formula & system & theory & remark & result \\
\hline
the gas-phase protolysis Ta(NH2)Cl4 + NH3 → Ta(NH2)2Cl3 + HCl & - & transition-state theory with Eckart tunneling on ωB97M-V//ωB97X-D3(BJ) & this method missed its lab check on rates & log₁₀ of the rate coefficient in cm³ molecule⁻¹ s⁻¹ at 100 °C in the high-pressure limit -19.8; log₁₀ of the rate coefficient in cm³ molecule⁻¹ s⁻¹ at 200 °C in the high-pressure limit -18.4; log₁₀ of the rate coefficient in cm³ molecule⁻¹ s⁻¹ at 300 °C in the high-pressure limit -17.5; log₁₀ of the rate coefficient in cm³ molecule⁻¹ s⁻¹ at 400 °C in the high-pressure limit -16.7 \\
reaction of Rh(hfac)(CO)₂ with AlCl₃ in the gas phase to give RhCl(CO)₂ and Al(hfac)Cl₂ & hfac: hexafluoroacetylacetonate & transition-state theory with Eckart tunneling on PW6B95-D3(BJ)//ωB97X-D3(BJ) & not checked against measurements; in ωB97M-V at 300 °C it's limited by collisions, so only an upper bound; overstated, as the saddle lies below the reactants; the pair may be trapped as a complex & log₁₀ of the rate coefficient in cm³ molecule⁻¹ s⁻¹ at 100 °C in the high-pressure limit -9.7; log₁₀ of the rate coefficient in cm³ molecule⁻¹ s⁻¹ at 200 °C in the high-pressure limit -9.6; log₁₀ of the rate coefficient in cm³ molecule⁻¹ s⁻¹ at 300 °C in the high-pressure limit -9.8; log₁₀ of the rate coefficient in cm³ molecule⁻¹ s⁻¹ at 400 °C in the high-pressure limit -10.4 \\
AlH(CH₃)₂(g) + CH₃CH(CH₃)OH(g) → AlH(CH₃CH(CH₃)O)(CH₃)(g) + CH₄(g) & - & transition-state theory with Eckart tunneling on ωB97M-V//ωB97X-D3(BJ) & this method missed its lab check on rates; overstated, as the saddle lies below the reactants & log₁₀ of the rate coefficient in cm³ molecule⁻¹ s⁻¹ at 100 °C in the high-pressure limit -12.6; log₁₀ of the rate coefficient in cm³ molecule⁻¹ s⁻¹ at 200 °C in the high-pressure limit -13.2; log₁₀ of the rate coefficient in cm³ molecule⁻¹ s⁻¹ at 300 °C in the high-pressure limit -13.6; log₁₀ of the rate coefficient in cm³ molecule⁻¹ s⁻¹ at 400 °C in the high-pressure limit -13.8 \\
gas-phase reaction RuCp2 + Si(OCH3)(OSiH3)3 → Ru(CH3O)Cp + Si(OSiH3)3(cyclo[CHCHCHCHCH]) & second reactant: a molecular model of a methoxy group; surface modeled: silica & transition-state theory with Eckart tunneling on r²SCAN-D4//ωB97X-D3(BJ) & not checked against measurements; another of the model's groups binds in the highest saddle, which may lie too low; a lower saddle may exist & log₁₀ of the rate coefficient in cm³ molecule⁻¹ s⁻¹ at 100 °C in the high-pressure limit -58.5; log₁₀ of the rate coefficient in cm³ molecule⁻¹ s⁻¹ at 200 °C in the high-pressure limit -49.8; log₁₀ of the rate coefficient in cm³ molecule⁻¹ s⁻¹ at 300 °C in the high-pressure limit -44.0; log₁₀ of the rate coefficient in cm³ molecule⁻¹ s⁻¹ at 400 °C in the high-pressure limit -39.8 \\
SiH₂N(CH₃)₂ + CHF₃ abstraction channel of the gas-phase SiH₃N(CH₃)₂ + CF₃ reaction & - & transition-state theory with Eckart tunneling on PW6B95-D3(BJ)//ωB97X-D3(BJ) & - & log₁₀ of the rate coefficient in cm³ molecule⁻¹ s⁻¹ at 100 °C in the high-pressure limit -14.6; log₁₀ of the rate coefficient in cm³ molecule⁻¹ s⁻¹ at 200 °C in the high-pressure limit -14.5; log₁₀ of the rate coefficient in cm³ molecule⁻¹ s⁻¹ at 300 °C in the high-pressure limit -14.4; log₁₀ of the rate coefficient in cm³ molecule⁻¹ s⁻¹ at 400 °C in the high-pressure limit -14.3 \\
the gas-phase reaction HfCp2Cl2 + cyclo[CH2SiH2CH2SiH2] → Hf(CH2SiH2CH2SiH2(cyclo[CHCHCHCHCH]))CpCl2 & second reactant: a molecular model of a carbosilane ring of two Si; surface modeled: a low-k organosilicate & transition-state theory with Eckart tunneling on r²SCAN-D4//ωB97X-D3(BJ) & not checked against measurements; another of the model's groups binds in the highest saddle, which may lie too low & log₁₀ of the rate coefficient in cm³ molecule⁻¹ s⁻¹ at 100 °C in the high-pressure limit -44.3; log₁₀ of the rate coefficient in cm³ molecule⁻¹ s⁻¹ at 200 °C in the high-pressure limit -38.3; log₁₀ of the rate coefficient in cm³ molecule⁻¹ s⁻¹ at 300 °C in the high-pressure limit -34.4; log₁₀ of the rate coefficient in cm³ molecule⁻¹ s⁻¹ at 400 °C in the high-pressure limit -31.6 \\
the gas-phase reaction MoO2(acac)2 + cyclo[NHSiH2NHSiH2] → MoO2(cyclo[NSiH2NHSiH2])(acac) + Hacac & second reactant: a molecular model of a silazane ring of two Si; surface modeled: silicon nitride; Hacac: acetylacetone (enol), acac: acetylacetonate & transition-state theory with Eckart tunneling on r²SCAN-D4//ωB97X-D3(BJ) (ωB97X-V for some structures) & not checked against measurements; a structure keeps a stray imaginary mode & log₁₀ of the rate coefficient in cm³ molecule⁻¹ s⁻¹ at 100 °C in the high-pressure limit -16.2; log₁₀ of the rate coefficient in cm³ molecule⁻¹ s⁻¹ at 200 °C in the high-pressure limit -16.1; log₁₀ of the rate coefficient in cm³ molecule⁻¹ s⁻¹ at 300 °C in the high-pressure limit -16.0; log₁₀ of the rate coefficient in cm³ molecule⁻¹ s⁻¹ at 400 °C in the high-pressure limit -15.9 \\
the gas-phase protolysis SiF(OH)3 + H2O → Si(OH)4 + HF & - & transition-state theory with Eckart tunneling on ωB97M-V//ωB97X-D3(BJ) & this method missed its lab check on rates & log₁₀ of the rate coefficient in cm³ molecule⁻¹ s⁻¹ at 100 °C in the high-pressure limit -27.9; log₁₀ of the rate coefficient in cm³ molecule⁻¹ s⁻¹ at 200 °C in the high-pressure limit -25.1; log₁₀ of the rate coefficient in cm³ molecule⁻¹ s⁻¹ at 300 °C in the high-pressure limit -23.2; log₁₀ of the rate coefficient in cm³ molecule⁻¹ s⁻¹ at 400 °C in the high-pressure limit -21.9 \\
the gas-phase protolysis SiF3NH2 + NH3 → SiF2(NH2)2 + HF & - & transition-state theory with Eckart tunneling on r²SCAN-D4//ωB97X-D3(BJ) & the same calculation in ωB97M-V missed its lab check on rates & log₁₀ of the rate coefficient in cm³ molecule⁻¹ s⁻¹ at 100 °C in the high-pressure limit -25.3; log₁₀ of the rate coefficient in cm³ molecule⁻¹ s⁻¹ at 200 °C in the high-pressure limit -23.0; log₁₀ of the rate coefficient in cm³ molecule⁻¹ s⁻¹ at 300 °C in the high-pressure limit -21.4; log₁₀ of the rate coefficient in cm³ molecule⁻¹ s⁻¹ at 400 °C in the high-pressure limit -20.2 \\
ligand-exchange reaction Ir(acac)(CO)₂ + GeH₄ → IrH(CO)₂ + GeH₃OC(CH₃)(CHC(CH₃)(O)) in the gas phase & acac: acetylacetonate & transition-state theory with Eckart tunneling on ωB97M-V//ωB97X-D3(BJ) & not checked against measurements & log₁₀ of the rate coefficient in cm³ molecule⁻¹ s⁻¹ at 100 °C in the high-pressure limit -34.4; log₁₀ of the rate coefficient in cm³ molecule⁻¹ s⁻¹ at 200 °C in the high-pressure limit -28.5; log₁₀ of the rate coefficient in cm³ molecule⁻¹ s⁻¹ at 300 °C in the high-pressure limit -25.5; log₁₀ of the rate coefficient in cm³ molecule⁻¹ s⁻¹ at 400 °C in the high-pressure limit -23.6 \\
gas-phase oxidative addition Ir(EtCp)(CO) + CH3CH2I → Ir(C2H5)(EtCp)I(CO) & - & transition-state theory with Eckart tunneling on PW6B95-D3(BJ)//ωB97X-D3(BJ) & the same calculation in ωB97M-V missed its lab check on rates; needs a change of spin, so may be far slower; overstated, as the saddle lies below the reactants; may be far slower at low pressure; a path in another spin may be far faster; strong spin-orbit coupling is left out; backside and radical paths weren't searched & singlet-channel log₁₀[k∞(100 °C)/(cm³ molecule⁻¹ s⁻¹)] -10.9; singlet-channel log₁₀[k∞(200 °C)/(cm³ molecule⁻¹ s⁻¹)] -12.0; singlet-channel log₁₀[k∞(300 °C)/(cm³ molecule⁻¹ s⁻¹)] -12.8; singlet-channel log₁₀[k∞(400 °C)/(cm³ molecule⁻¹ s⁻¹)] -13.3 \\
gas-phase silyl group transfer between RuCl₄ and SiHCl₃ producing Ru(SiCl₃)Cl₃ and HCl & - & transition-state theory with Eckart tunneling on PBE0-D3(BJ)//ωB97X-D3(BJ) & not checked against measurements; a ground state's spin is unsure & log₁₀ of the rate coefficient in cm³ molecule⁻¹ s⁻¹ at 100 °C in the high-pressure limit -27.6; log₁₀ of the rate coefficient in cm³ molecule⁻¹ s⁻¹ at 200 °C in the high-pressure limit -24.9; log₁₀ of the rate coefficient in cm³ molecule⁻¹ s⁻¹ at 300 °C in the high-pressure limit -23.0; log₁₀ of the rate coefficient in cm³ molecule⁻¹ s⁻¹ at 400 °C in the high-pressure limit -21.7 \\
F + RhH(CO)₄ → HF + Rh(CO)₄ (abstraction, gas phase) & - & transition-state theory with Eckart tunneling on PW6B95-D3(BJ)//ωB97X-D3(BJ) & not checked against measurements; in ωB97M-V at 300 °C it's limited by collisions, so only an upper bound; overstated, as the saddle lies below the reactants & log₁₀ of the rate coefficient in cm³ molecule⁻¹ s⁻¹ at 100 °C in the high-pressure limit -9.3; log₁₀ of the rate coefficient in cm³ molecule⁻¹ s⁻¹ at 200 °C in the high-pressure limit -9.2; log₁₀ of the rate coefficient in cm³ molecule⁻¹ s⁻¹ at 300 °C in the high-pressure limit -9.2; log₁₀ of the rate coefficient in cm³ molecule⁻¹ s⁻¹ at 400 °C in the high-pressure limit -9.1 \\
gas-phase protolysis InCp + CH₃SH → In(CH₃S) + CpH & - & transition-state theory with Eckart tunneling on PBE0-D3(BJ)//ωB97X-D3(BJ) & the same calculation in ωB97M-V missed its lab check on rates & log₁₀ of the rate coefficient in cm³ molecule⁻¹ s⁻¹ at 100 °C in the high-pressure limit -19.2; log₁₀ of the rate coefficient in cm³ molecule⁻¹ s⁻¹ at 200 °C in the high-pressure limit -18.0; log₁₀ of the rate coefficient in cm³ molecule⁻¹ s⁻¹ at 300 °C in the high-pressure limit -17.2; log₁₀ of the rate coefficient in cm³ molecule⁻¹ s⁻¹ at 400 °C in the high-pressure limit -16.6 \\
gas-phase reaction (CH3C5H4)Rh(C6H8) + HCOOH → Rh(HCOO)(C6H8) + CH3C5H5 & MeCpH: 1-methylcyclopentadiene, chd: 1,3-cyclohexadiene & transition-state theory with Eckart tunneling on PW6B95-D3(BJ)//ωB97X-D3(BJ) & the same calculation in ωB97M-V missed its lab check on rates & log₁₀ of the rate coefficient in cm³ molecule⁻¹ s⁻¹ at 100 °C in the high-pressure limit -30.9; log₁₀ of the rate coefficient in cm³ molecule⁻¹ s⁻¹ at 200 °C in the high-pressure limit -27.6; log₁₀ of the rate coefficient in cm³ molecule⁻¹ s⁻¹ at 300 °C in the high-pressure limit -25.4; log₁₀ of the rate coefficient in cm³ molecule⁻¹ s⁻¹ at 400 °C in the high-pressure limit -23.8 \\
gas-phase oxidative addition Rh(EtCp)(CO) + CH4 → RhH(EtCp)(CH3)(CO) & - & transition-state theory with Eckart tunneling on ωB97M-V//ωB97X-D3(BJ) & this method missed its lab check on rates; overstated, as the saddle lies below the reactants; may be far slower at low pressure & log₁₀ of the rate coefficient in cm³ molecule⁻¹ s⁻¹ at 100 °C in the high-pressure limit -10.6; log₁₀ of the rate coefficient in cm³ molecule⁻¹ s⁻¹ at 200 °C in the high-pressure limit -11.1; log₁₀ of the rate coefficient in cm³ molecule⁻¹ s⁻¹ at 300 °C in the high-pressure limit -11.4; log₁₀ of the rate coefficient in cm³ molecule⁻¹ s⁻¹ at 400 °C in the high-pressure limit -11.6 \\
RuOF₄(g) + (CH₃)₃CNH₂(g) → RuO((CH₃)₃CNH)F₃(g) + HF(g) & - & transition-state theory with Eckart tunneling on ωB97M-V//ωB97X-D3(BJ) & this method missed its lab check on rates; overstated, as the saddle lies below the reactants & log₁₀ of the rate coefficient in cm³ molecule⁻¹ s⁻¹ at 100 °C in the high-pressure limit -9.6; log₁₀ of the rate coefficient in cm³ molecule⁻¹ s⁻¹ at 200 °C in the high-pressure limit -10.1; log₁₀ of the rate coefficient in cm³ molecule⁻¹ s⁻¹ at 300 °C in the high-pressure limit -10.9; log₁₀ of the rate coefficient in cm³ molecule⁻¹ s⁻¹ at 400 °C in the high-pressure limit -11.5 \\
protonolysis reaction WH(O)F₃(g) + H₂(g) → WH₂(O)F₂(g) + HF(g) & - & transition-state theory with Eckart tunneling on PW6B95-D3(BJ)//ωB97X-D3(BJ) (ωB97X-V for some structures) & the same calculation in ωB97M-V missed its lab check on rates & log₁₀ of the rate coefficient in cm³ molecule⁻¹ s⁻¹ at 100 °C in the high-pressure limit -33.5; log₁₀ of the rate coefficient in cm³ molecule⁻¹ s⁻¹ at 200 °C in the high-pressure limit -29.0; log₁₀ of the rate coefficient in cm³ molecule⁻¹ s⁻¹ at 300 °C in the high-pressure limit -26.0; log₁₀ of the rate coefficient in cm³ molecule⁻¹ s⁻¹ at 400 °C in the high-pressure limit -23.9 \\
CuI + SiCl₄ → CuCl + SiCl₃I (gas-phase ligand exchange) & - & transition-state theory with Eckart tunneling on r²SCAN-D4//ωB97X-D3(BJ) & not checked against measurements & log₁₀ of the rate coefficient in cm³ molecule⁻¹ s⁻¹ at 100 °C in the high-pressure limit -17.7; log₁₀ of the rate coefficient in cm³ molecule⁻¹ s⁻¹ at 200 °C in the high-pressure limit -15.8; log₁₀ of the rate coefficient in cm³ molecule⁻¹ s⁻¹ at 300 °C in the high-pressure limit -14.6; log₁₀ of the rate coefficient in cm³ molecule⁻¹ s⁻¹ at 400 °C in the high-pressure limit -13.8 \\
Zn(C₂H₄)(C₂H₅) + NH₃ abstraction channel of the gas-phase Zn(C₂H₅)₂ + NH₂ reaction & - & transition-state theory with Eckart tunneling on r²SCAN-D4//ωB97X-D3(BJ) & overstated, as the saddle lies below the reactants & log₁₀ of the rate coefficient in cm³ molecule⁻¹ s⁻¹ at 100 °C in the high-pressure limit -9.2; log₁₀ of the rate coefficient in cm³ molecule⁻¹ s⁻¹ at 200 °C in the high-pressure limit -9.4; log₁₀ of the rate coefficient in cm³ molecule⁻¹ s⁻¹ at 300 °C in the high-pressure limit -9.8; log₁₀ of the rate coefficient in cm³ molecule⁻¹ s⁻¹ at 400 °C in the high-pressure limit -10.2 \\
the gas-phase abstraction RhCl3 + GeH3 → RhCl2 + GeH3Cl & - & transition-state theory with Eckart tunneling on ωB97M-V//ωB97X-D3(BJ) & not checked against measurements; in ωB97M-V at 300 °C it's limited by collisions, so only an upper bound; a ground state's spin is unsure; needs a change of spin, so may be far slower; overstated, as the saddle lies below the reactants & decadic logarithm of the limiting high-pressure rate coefficient k∞ (cm³ molecule⁻¹ s⁻¹) for reaction on the doublet surface at 100 °C -9.5; decadic logarithm of the limiting high-pressure rate coefficient k∞ (cm³ molecule⁻¹ s⁻¹) for reaction on the doublet surface at 200 °C -9.5; decadic logarithm of the limiting high-pressure rate coefficient k∞ (cm³ molecule⁻¹ s⁻¹) for reaction on the doublet surface at 300 °C -9.4; decadic logarithm of the limiting high-pressure rate coefficient k∞ (cm³ molecule⁻¹ s⁻¹) for reaction on the doublet surface at 400 °C -9.4 \\
vapor-phase SiCl₂ insertion into a bond of Sn(CH₃)₄ producing Sn(SiCl₂CH₃)(CH₃)₃ & - & transition-state theory with Eckart tunneling on PBE0-D3(BJ)//ωB97X-D3(BJ) & the same calculation in ωB97M-V missed its lab check on rates; may be far slower at low pressure & log₁₀ of the rate coefficient in cm³ molecule⁻¹ s⁻¹ at 100 °C in the high-pressure limit -19.7; log₁₀ of the rate coefficient in cm³ molecule⁻¹ s⁻¹ at 200 °C in the high-pressure limit -18.6; log₁₀ of the rate coefficient in cm³ molecule⁻¹ s⁻¹ at 300 °C in the high-pressure limit -17.9; log₁₀ of the rate coefficient in cm³ molecule⁻¹ s⁻¹ at 400 °C in the high-pressure limit -17.3 \\
SiF₄ + SiH₂I₂ → SiF₃I + SiH₂FI (gas-phase ligand exchange) & - & transition-state theory with Eckart tunneling on PW6B95-D3(BJ)//ωB97X-D3(BJ) & not checked against measurements & log₁₀ of the rate coefficient in cm³ molecule⁻¹ s⁻¹ at 100 °C in the high-pressure limit -36.2; log₁₀ of the rate coefficient in cm³ molecule⁻¹ s⁻¹ at 200 °C in the high-pressure limit -31.5; log₁₀ of the rate coefficient in cm³ molecule⁻¹ s⁻¹ at 300 °C in the high-pressure limit -28.5; log₁₀ of the rate coefficient in cm³ molecule⁻¹ s⁻¹ at 400 °C in the high-pressure limit -26.3 \\
protonolysis reaction SiClI₂CH₃(g) + HI(g) → SiClI₃(g) + CH₄(g) & - & transition-state theory with Eckart tunneling on CCSD(T)//ωB97X-D3(BJ) & the same calculation in ωB97M-V missed its lab check on rates; its basis overbinds saddles with such heavy atoms, so the barrier is probably too low & log₁₀ of the rate coefficient in cm³ molecule⁻¹ s⁻¹ at 100 °C in the high-pressure limit -44.9; log₁₀ of the rate coefficient in cm³ molecule⁻¹ s⁻¹ at 200 °C in the high-pressure limit -38.5; log₁₀ of the rate coefficient in cm³ molecule⁻¹ s⁻¹ at 300 °C in the high-pressure limit -34.2; log₁₀ of the rate coefficient in cm³ molecule⁻¹ s⁻¹ at 400 °C in the high-pressure limit -31.2 \\
protonolysis reaction RuF₅(g) + H₂O₂(g) → Ru(OOH)F₄(g) + HF(g) & - & transition-state theory with Eckart tunneling on CCSD(T)//ωB97X-D3(BJ) (ωB97X-V for some structures) & the same calculation in ωB97M-V missed its lab check on rates; overstated, as the saddle lies below the reactants; its basis overbinds saddles with such heavy atoms, so the barrier is probably too low & log₁₀ of the rate coefficient in cm³ molecule⁻¹ s⁻¹ at 100 °C in the high-pressure limit -12.8; log₁₀ of the rate coefficient in cm³ molecule⁻¹ s⁻¹ at 200 °C in the high-pressure limit -12.9; log₁₀ of the rate coefficient in cm³ molecule⁻¹ s⁻¹ at 300 °C in the high-pressure limit -12.9; log₁₀ of the rate coefficient in cm³ molecule⁻¹ s⁻¹ at 400 °C in the high-pressure limit -12.9 \\
TaBr₅ + BCl₃ → TaBr₄Cl + BBrCl₂ (gas-phase ligand exchange) & - & transition-state theory with Eckart tunneling on ωB97M-V//ωB97X-D3(BJ) & not checked against measurements & log₁₀ of the rate coefficient in cm³ molecule⁻¹ s⁻¹ at 100 °C in the high-pressure limit -16.4; log₁₀ of the rate coefficient in cm³ molecule⁻¹ s⁻¹ at 200 °C in the high-pressure limit -16.1; log₁₀ of the rate coefficient in cm³ molecule⁻¹ s⁻¹ at 300 °C in the high-pressure limit -15.9; log₁₀ of the rate coefficient in cm³ molecule⁻¹ s⁻¹ at 400 °C in the high-pressure limit -15.7 \\
protonolysis reaction MoCl₂I₂(g) + HI(g) → MoClI₃(g) + HCl(g) & - & transition-state theory with Eckart tunneling on r²SCAN-D4//ωB97X-D3(BJ) & the same calculation in ωB97M-V missed its lab check on rates; part of the path wasn't followed, so the barrier may be higher & log₁₀ of the rate coefficient in cm³ molecule⁻¹ s⁻¹ at 100 °C in the high-pressure limit -19.2; log₁₀ of the rate coefficient in cm³ molecule⁻¹ s⁻¹ at 200 °C in the high-pressure limit -18.0; log₁₀ of the rate coefficient in cm³ molecule⁻¹ s⁻¹ at 300 °C in the high-pressure limit -17.1; log₁₀ of the rate coefficient in cm³ molecule⁻¹ s⁻¹ at 400 °C in the high-pressure limit -16.5 \\
protonolysis reaction TiCl₂F₂(g) + HF(g) → TiClF₃(g) + HCl(g) & - & transition-state theory with Eckart tunneling on PBE0-D3(BJ)//ωB97X-D3(BJ) & the same calculation in ωB97M-V missed its lab check on rates & log₁₀ of the rate coefficient in cm³ molecule⁻¹ s⁻¹ at 100 °C in the high-pressure limit -16.4; log₁₀ of the rate coefficient in cm³ molecule⁻¹ s⁻¹ at 200 °C in the high-pressure limit -15.7; log₁₀ of the rate coefficient in cm³ molecule⁻¹ s⁻¹ at 300 °C in the high-pressure limit -15.2; log₁₀ of the rate coefficient in cm³ molecule⁻¹ s⁻¹ at 400 °C in the high-pressure limit -14.9 \\
protonolysis reaction RuF₅(g) + HI(g) → RuF₄I(g) + HF(g) & - & transition-state theory with Eckart tunneling on r²SCAN-D4//ωB97X-D3(BJ) & the same calculation in ωB97M-V missed its lab check on rates; in ωB97M-V at 300 °C it's limited by collisions, so only an upper bound; overstated, as the saddle lies below the reactants & log₁₀ of the rate coefficient in cm³ molecule⁻¹ s⁻¹ at 100 °C in the high-pressure limit -9.6; log₁₀ of the rate coefficient in cm³ molecule⁻¹ s⁻¹ at 200 °C in the high-pressure limit -9.5; log₁₀ of the rate coefficient in cm³ molecule⁻¹ s⁻¹ at 300 °C in the high-pressure limit -9.5; log₁₀ of the rate coefficient in cm³ molecule⁻¹ s⁻¹ at 400 °C in the high-pressure limit -9.5 \\
vapor-phase oxidative insertion of the acetylacetonate complex Rh(acac) into HF yielding RhH(acac)F & acac: acetylacetonate & transition-state theory with Eckart tunneling on CCSD(T)//ωB97X-D3(BJ) & the same calculation in ωB97M-V missed its lab check on rates; a ground state's spin is unsure; needs a change of spin, so may be far slower; another path, which needs no crossing of spins, may set the rate; may be far slower at low pressure; its basis overbinds saddles with such heavy atoms, so the barrier is probably too low & singlet-channel log₁₀[k∞(100 °C)/(cm³ molecule⁻¹ s⁻¹)] -11.5; singlet-channel log₁₀[k∞(200 °C)/(cm³ molecule⁻¹ s⁻¹)] -11.9; singlet-channel log₁₀[k∞(300 °C)/(cm³ molecule⁻¹ s⁻¹)] -12.2; singlet-channel log₁₀[k∞(400 °C)/(cm³ molecule⁻¹ s⁻¹)] -12.3 \\
Rh(CO)₂ + GeH₃Cl abstraction channel of the gas-phase RhCl(CO)₂ + GeH₃ reaction & - & transition-state theory with Eckart tunneling on PW6B95-D3(BJ)//ωB97X-D3(BJ) & not checked against measurements; in ωB97M-V at 300 °C it's limited by collisions, so only an upper bound; overstated, as the saddle lies below the reactants & log₁₀ of the rate coefficient in cm³ molecule⁻¹ s⁻¹ at 100 °C in the high-pressure limit -9.5; log₁₀ of the rate coefficient in cm³ molecule⁻¹ s⁻¹ at 200 °C in the high-pressure limit -9.5; log₁₀ of the rate coefficient in cm³ molecule⁻¹ s⁻¹ at 300 °C in the high-pressure limit -9.4; log₁₀ of the rate coefficient in cm³ molecule⁻¹ s⁻¹ at 400 °C in the high-pressure limit -9.4 \\
the gas-phase abstraction TaH3Cp2 + NH2 → TaH2Cp2 + NH3 & - & transition-state theory with Eckart tunneling on ωB97M-V//ωB97X-D3(BJ) & not checked against measurements; overstated, as the saddle lies below the reactants; strong spin-orbit coupling is left out & log₁₀ of the rate coefficient in cm³ molecule⁻¹ s⁻¹ at 100 °C in the high-pressure limit -11.6; log₁₀ of the rate coefficient in cm³ molecule⁻¹ s⁻¹ at 200 °C in the high-pressure limit -11.8; log₁₀ of the rate coefficient in cm³ molecule⁻¹ s⁻¹ at 300 °C in the high-pressure limit -11.9; log₁₀ of the rate coefficient in cm³ molecule⁻¹ s⁻¹ at 400 °C in the high-pressure limit -12.0 \\